Calculated properties

formula & space group & theory & remark & result \\
\hline
Pt2NiRu5 & I4/mmm & PET-OMat-S (machine-learned potential) & - & G$_{VRH}$ 132.1 GPa; VRH Young's modulus 340.2 GPa; C11 404.2 GPa; C12 199.4 GPa; C13 206.1 GPa; C33 377.4 GPa \\
ZrV2CN2 & Imm2 & PET-OMat-S (machine-learned potential) & - & G$_{VRH}$ 130.5 GPa; VRH Young's modulus 333.8 GPa; Poisson's ratio (Voigt–Reuss–Hill average) 0.279; longitudinal wave velocity of the polycrystalline aggregate 8.214 km/s; transverse elastic wave velocity in the polycrystal 4.551 km/s; elastic-constant Debye temperature T$_D$ 695.1 K \\
MgNi$_2$Al & P4/mmm & MACE-MPA-0 (machine-learned potential) & - & G$_{VRH}$ 52.25 GPa; VRH Young's modulus 135.7 GPa; C11 152.4 GPa; C12 91.98 GPa; C13 96.58 GPa; C33 134.9 GPa \\
Zr$_3$MoRh$_2$ & P4/mmm & PET-OMat-S (machine-learned potential) & - & G$_{VRH}$ 42.23 GPa; VRH Young's modulus 116.0 GPa; C11 208.8 GPa; C12 150.0 GPa; C13 103.0 GPa; C33 250.5 GPa \\
RbNa2CuO2 & Pnnm & PBEsol & - & G$_{VRH}$ 17.16 GPa; VRH Young's modulus 44.24 GPa; Poisson's ratio (Voigt–Reuss–Hill average) 0.289; longitudinal wave velocity of the polycrystalline aggregate 4.045 km/s; transverse elastic wave velocity in the polycrystal 2.203 km/s \\
InPO4 & I-4 & PBEsol & - & G$_{VRH}$ 8.54 GPa; VRH Young's modulus 22.07 GPa; C11 34.97 GPa; C12 0.99 GPa; C13 15.66 GPa \\
chalcopyrite AgTlSe$_2$ & - & PET-MAD-S 1.6 (machine-learned potential) & - & G$_{VRH}$ 11.16 GPa; VRH Young's modulus 31.03 GPa; C11 53.33 GPa; C12 43.10 GPa; C13 43.32 GPa; C33 55.51 GPa \\
NaCd$_2$GaSe$_2$S$_2$ & Fmm2 & PET-MAD-S 1.6 (machine-learned potential) & - & G$_{VRH}$ 14.23 GPa; VRH Young's modulus 38.51 GPa; highest phonon frequency at q = 0 for the cell used in the calculation 335.7 cm⁻¹; E$_{mix}$ (ref. NaCd$_2$GaS$_4$ and NaCd$_2$GaSe$_4$, both I-42m) 3.321 meV/atom; Poisson's ratio (Voigt–Reuss–Hill average) 0.353; longitudinal wave velocity of the polycrystalline aggregate 3.805 km/s \\
InNbO$_4$ (indium orthoniobate) & Cmcm & PET-OMAD-S (machine-learned potential) & - & G$_{VRH}$ 34.39 GPa; VRH Young's modulus 88.49 GPa; Poisson's ratio (Voigt–Reuss–Hill average) 0.287; longitudinal wave velocity of the polycrystalline aggregate 4.750 km/s; transverse elastic wave velocity in the polycrystal 2.598 km/s; elastic-constant Debye temperature T$_D$ 351.6 K \\
Mg$_2$PH & R-3m & PET-MAD-S 1.6+D3(BJ) (machine-learned potential) & - & G$_{VRH}$ 24.49 GPa; VRH Young's modulus 63.00 GPa; C11 96.26 GPa; C12 19.43 GPa; C13 25.69 GPa; C33 109.2 GPa \\
Cs4HFBr2 & P2/m & PBEsol & - & G$_{VRH}$ 6.49 GPa; VRH Young's modulus 16.71 GPa; highest phonon frequency at q = 0 for the cell used in the calculation 529.9 cm⁻¹; Poisson's ratio (Voigt–Reuss–Hill average) 0.288; longitudinal wave velocity of the polycrystalline aggregate 2.319 km/s; transverse elastic wave velocity in the polycrystal 1.265 km/s \\
Mg2Pb2PAs3 & C2 & PET-OMAD-S (machine-learned potential) & - & G$_{VRH}$ 17.16 GPa; VRH Young's modulus 45.63 GPa; highest phonon frequency at q = 0 for the cell used in the calculation 335.2 cm⁻¹; Poisson's ratio (Voigt–Reuss–Hill average) 0.329; longitudinal wave velocity of the polycrystalline aggregate 3.573 km/s; transverse elastic wave velocity in the polycrystal 1.803 km/s \\
CaTiCu$_2$Ge & I-4m2 & PET-OMat-S (machine-learned potential) & - & G$_{VRH}$ 33.32 GPa; VRH Young's modulus 87.96 GPa; C11 112.2 GPa; C12 71.10 GPa; C13 63.76 GPa; C33 111.9 GPa \\
Sn3Ge2Si7 & Cm & PET-OMat-S (machine-learned potential) & - & G$_{VRH}$ 37.85 GPa; VRH Young's modulus 94.66 GPa; Poisson's ratio (Voigt–Reuss–Hill average) 0.251; Vickers hardness H$_V$ from an empirical formula 5.715 GPa; longitudinal wave velocity of the polycrystalline aggregate 5.344 km/s; transverse elastic wave velocity in the polycrystal 3.083 km/s \\
Cd$_3$HgS$_3$Se & Pm & HSE12s & - & G$_{VRH}$ 18.16 GPa; VRH Young's modulus 49.35 GPa; Poisson's ratio (Voigt–Reuss–Hill average) 0.359; longitudinal wave velocity of the polycrystalline aggregate 3.832 km/s; transverse elastic wave velocity in the polycrystal 1.799 km/s; elastic-constant Debye temperature T$_D$ 202.6 K \\
Hf$_2$S (dihafnium sulfide) & P6$_3$/mmc & PBEsol & - & G$_{VRH}$ 81.60 GPa; VRH Young's modulus 206.2 GPa; C11 217.9 GPa; C12 91.44 GPa; C13 102.3 GPa; C33 294.3 GPa \\
ordered InAs$_{0.25}$Sb$_{0.75}$ & P-4m2 & r2SCAN & - & G$_{VRH}$ 22.94 GPa; VRH Young's modulus 59.06 GPa; C11 81.44 GPa; C12 22.26 GPa; C13 35.90 GPa; C33 66.14 GPa \\
B2 ScAg & Pm-3m & PET-OMAD-S (machine-learned potential) & - & G$_{VRH}$ 32.17 GPa; VRH Young's modulus 85.76 GPa; C11 107.4 GPa; C12 74.56 GPa; C44 50.32 GPa; highest phonon frequency at q = 0 for the cell used in the calculation 199.5 cm⁻¹ \\
KCuTe & Cmcm & SevenNet-l3i5 (machine-learned potential) & doubtful: it relaxed to a cell whose proportions differ from the given one's by over 8% & G$_{VRH}$ 4.78 GPa; VRH Young's modulus 12.79 GPa; Poisson's ratio (Voigt–Reuss–Hill average) 0.338; longitudinal wave velocity of the polycrystalline aggregate 2.460 km/s; transverse elastic wave velocity in the polycrystal 1.218 km/s; elastic-constant Debye temperature T$_D$ 119.5 K \\
AgCuZnPbSe$_4$ & I-4 & PET-OMat-S (machine-learned potential) & - & G$_{VRH}$ 14.53 GPa; VRH Young's modulus 39.62 GPa; C11 60.38 GPa; C12 43.17 GPa; C13 42.34 GPa; C33 58.34 GPa \\
TiPd2Cd & P4/mmm & PET-OMAD-S (machine-learned potential) & doubtful: the cell is unstable against strain in DFT & G$_{VRH}$ 26.96 GPa; VRH Young's modulus 75.63 GPa; C11 138.9 GPa; C12 134.4 GPa; C13 116.5 GPa; C33 154.2 GPa \\
Hg5Se2Te3 & R3m & LDA & - & G$_{VRH}$ 14.24 GPa; VRH Young's modulus 38.99 GPa; C11 73.49 GPa; C12 39.79 GPa; C13 34.98 GPa; C33 78.44 GPa \\
Cu2C & Fm-3m & PET-OMat-S (machine-learned potential) & - & G$_{VRH}$ 76.23 GPa; VRH Young's modulus 200.4 GPa; C11 340.7 GPa; C12 99.29 GPa; C44 55.55 GPa; Poisson's ratio (Voigt–Reuss–Hill average) 0.314 \\
V$_3$Re$_5$ & P4/mmm & PET-OMat-S (machine-learned potential) & - & G$_{VRH}$ 136.0 GPa; VRH Young's modulus 351.9 GPa; C11 464.1 GPa; C12 188.2 GPa; C13 199.6 GPa; C33 460.5 GPa \\
WTaGeSi3 & Cm & PET-OMAD-S (machine-learned potential) & - & G$_{VRH}$ 137.9 GPa; VRH Young's modulus 332.2 GPa; Poisson's ratio (Voigt–Reuss–Hill average) 0.204; longitudinal wave velocity of the polycrystalline aggregate 6.050 km/s; transverse elastic wave velocity in the polycrystal 3.688 km/s; elastic-constant Debye temperature T$_D$ 500.3 K \\
Cs$_2$K$_2$Cu$_3$Ag & Pmm2 & PET-OMAD-S (machine-learned potential) & - & G$_{VRH}$ 4.98 GPa; VRH Young's modulus 12.99 GPa; highest phonon frequency at q = 0 for the cell used in the calculation 254.5 cm⁻¹; E$_{mix}$ (ref. Cs$_4$Cu$_3$Ag and K$_4$Cu$_3$Ag, both Pmm2) 13.72 meV/atom; Poisson's ratio (Voigt–Reuss–Hill average) 0.305; longitudinal wave velocity of the polycrystalline aggregate 2.162 km/s \\
Li$_2$RaSiSe$_4$ & I-42m & PET-MAD-S 1.6 (machine-learned potential) & - & G$_{VRH}$ 16.36 GPa; VRH Young's modulus 43.35 GPa; C11 59.88 GPa; C12 31.21 GPa; C13 32.87 GPa; C33 57.50 GPa \\
Ca$_2$SiTe$_4$ & I-42m & GAM & doubtful: the cell is unstable against strain in DFT & G$_{VRH}$ 3.04 GPa; VRH Young's modulus 8.55 GPa; C11 24.80 GPa; C12 13.35 GPa; C13 12.99 GPa; C33 14.94 GPa \\
YZrN$_2$ & R-3m & MACE-MPA-0 (machine-learned potential) & - & G$_{VRH}$ 134.2 GPa; VRH Young's modulus 328.5 GPa; C11 377.4 GPa; C12 99.77 GPa; C13 116.5 GPa; C33 361.4 GPa \\
V4Ga2CN & P-3m1 & PET-MAD-S 1.6 (machine-learned potential) & - & G$_{VRH}$ 107.1 GPa; VRH Young's modulus 263.2 GPa; C11 260.0 GPa; C12 37.55 GPa; C13 159.5 GPa; C33 344.4 GPa \\
ScRhSi & P-62m & SevenNet-l3i5 (machine-learned potential) & - & G$_{VRH}$ 42.96 GPa; VRH Young's modulus 118.0 GPa; C11 218.7 GPa; C12 124.1 GPa; C13 136.9 GPa; C33 170.5 GPa \\
TaVMoRh & F-43m & PET-OMat-S (machine-learned potential) & - & G$_{VRH}$ 75.41 GPa; VRH Young's modulus 202.6 GPa; C11 324.9 GPa; C12 160.7 GPa; C44 71.25 GPa; Poisson's ratio (Voigt–Reuss–Hill average) 0.343 \\